isolated In adatom on an unsupported 1T-SnS2 monolayer by hybrid DFT (HSE06) (remark: depends on the cell's size; not checked against measurements) => binding energy of the free neutral atom to the sheet (positive if bound) 1.95 eV
polar orthorhombic (Pca21) ZrO2 with Y on 12.5% of the cation sites and compensating vacancies on 3.12% of the O sites, with the dopants filling adjacent cation planes in turn, normal to the polar phase's c axis, stress-free, Zr28Y4O62 cell by DFT (r2SCAN) (remark: the polar phase is strongly distorted) => orientationally averaged ε∞ 4.86
F on O's site in amorphous In-Ga oxide (In:Ga = 1:1), at an O site originally bonded to Ga at 1.82 Å, In at 2.03 Å, Ga at 2.11 Å by DFT (r2SCAN) (remark: a learned potential made the glass; not checked against measurements; one site in one model) => ΔE_rxn of O vacancy filling (½F2 reference, charge 0 → +1, EF = EC, negative when favored) -4.04 eV, ΔE_rxn of O vacancy filling (½F2 reference, charge +2 → +1, EF = EC, negative when favored) -5.26 eV
monoclinic hafnium oxide, Sn_Hf-V_O associate, charge -1, spin 1/2, on the O site with 3 Hf at a mean 2.08 Å, about C1 symmetry, nucleus: O with 3 Hf at 2.07 to 2.18 Å, 2.53 Å from the atom with the most spin by DD-PBE0 on HSE06 geometries => isotropic hyperfine parameter a for ¹⁷O -30.3 MHz, anisotropic ¹⁷O hyperfine coupling constant b (A∥ = a + 2b) -2.74 MHz, ¹⁷O nuclear quadrupole coupling e²Qq/h -1.19 MHz, spin density integrated over the atom's Voronoi cell 0.032 electrons
HfSi (hafnium monosilicide) (No. 62), (010) facet, axes: 6.9 × 3.8 × 5.2 Å by rev-vdW-DF2 (remark: not checked against measurements) => E_vac − EF 3.88 eV
elementary step Al(C2H5)2I* → Al(C2H5)2* + I* on the Al-terminated (110) surface of γ-TiAl by RPBE//rev-vdW-DF2 (remark: no saddle was found on the path; a reactant or product has no intact minimum; further bonds break past the saddle) => barrier along the proposed path, relative to the adsorbed reactant 0.00 eV, peak energy of the proposed reaction pathway with respect to the gaseous reactant -0.35 eV
HF on an a-SiO2 slab with a surface density of 4.1 F per nm², intact molecule, surface coverage 0.69 nm^-2 by CCSD(T)-corrected RPA+rSE//r2SCAN+rVV10 (remark: not checked against measurements; one small patch, and a learned potential made the glass; the surface is metastable, as it has a lower form) => binding energy to the surface (negative if bound) -0.29 eV
amorphous In-Ga-Zn oxide (In:Ga:Zn = 4:2:3), O atom (bonded to 1 In, 1 Ga and 1 Zn; 3.37 Å from the defect) at interstitial H (charge -1; as a hydroxyl; nearest metals Zn at 2.7 Å, Ga at 2.7 Å, Zn at 2.7 Å, In at 2.8 Å and In at 3.0 Å) by LAK on r2SCAN geometries (remark: such values missed their lab check; a learned potential made the glass; metals trap two of the electrons, and in HSE06 such forms are almost never as stable as charge +1; includes a lasting rearrangement of the glass) => ¹⁷O NMR quadrupolar coupling parameter C_Q 5.03 MHz